clean GaSb (110), neutral Zn atom on Ga's site, in-plane supercell area 1.58 nm² / r2SCAN+rVV10 / QTAIM charge of the Zn atom in the top atomic layer 0.30 e / Zn Bader charge, second atomic layer 0.30 e / Bader charge of Zn in the second subsurface layer 0.30 e / Bader atomic charge of Zn in the fourth atomic layer from the surface 0.31 e / Bader charge of the Zn atom in the sixth atomic layer 0.31 e